crystal; system; theory; remark; fragmentation energy at 0 K [eV]
the gas-phase dissociation Al(hfac)⁺ → Al⁺ + hfac; hfac: hexafluoroacetylacetonato; ωB97M-V//ωB97X-D3(BJ); not checked against measurements; 3.09
gas-phase dissociation InMe(NEt2)⁻ → In(NEt2) + CH3⁻; -; ωB97M-V//ωB97X-D3(BJ); not checked against measurements; 2.35
gas-phase formation of Cl⁻ and GeCl(NH3) from the loosely held adduct GeCl2(NH3)⁻; -; ωB97M-V//ωB97X-D3(BJ); not checked against measurements; 1.44
the gas-phase dissociation CF2ClI⁺ → CF2I + Cl⁺; -; ωB97M-V//ωB97X-D3(BJ); not checked against measurements; 6.39
gas-phase dissociation BH2(NMe2)⁺ → BH(NMe2) + H⁺; -; ωB97M-V//ωB97X-D3(BJ); not checked against measurements; 8.87
anion dissociation (TiOCl⁻ → TiO⁻ + Cl, gas phase); -; ωB97M-V//ωB97X-D3(BJ); not checked against measurements; 4.91
gas-phase dissociation BMe(OEt)⁻ → B(OEt)⁻ (as loosely held pieces) + CH3; -; ωB97M-V//ωB97X-D3(BJ); not checked against measurements; 1.68
gas-phase dissociation La(vinyl)Cl2⁻ → La(vinyl)Cl⁻ (rearranged) + Cl; -; ωB97M-V//ωB97X-D3(BJ); not checked against measurements; 5.62
the gas-phase dissociation AlH(NHMe)⁺ → Al(NHMe) + H⁺; -; ωB97M-V//ωB97X-D3(BJ); not checked against measurements; 8.48
gas-phase fragmentation of the OsOF3⁻ anion to O⁻ and neutral OsF3; -; ωB97M-V//ωB97X-D3(BJ); "not checked against measurements; unsure, as CCSD(T) disagrees"; 7.17
the gas-phase dissociation InMe2(NSi2H6)⁻ → InMe(NSi2H6)⁻ + CH3; -; ωB97M-V//ωB97X-D3(BJ); not checked against measurements; 1.43
gas-phase dissociation MoCp2(OMe)⁻ → MoCp(OMe)⁻ + Cp; -; ωB97M-V//ωB97X-D3(BJ); not checked against measurements; 3.60
anion dissociation (CF2Cl⁻ → CFCl⁻ + F, gas phase); -; ωB97M-V//ωB97X-D3(BJ); not checked against measurements; 5.01
gas-phase dissociation Ga(OiPr)2⁺ → Ga(OiPr) + OiPr⁺ (rearranged); -; ωB97M-V//ωB97X-D3(BJ); not checked against measurements; 0.27
the gas-phase dissociation IrHF2⁻ → IrF2⁻ + H; -; ωB97M-V//ωB97X-D3(BJ); not checked against measurements; 2.55
gas-phase dissociation Mo(CF3)F5⁺ (rearranged) → MoF5⁺ + CF3; -; ωB97M-V//ωB97X-D3(BJ); not checked against measurements; 2.91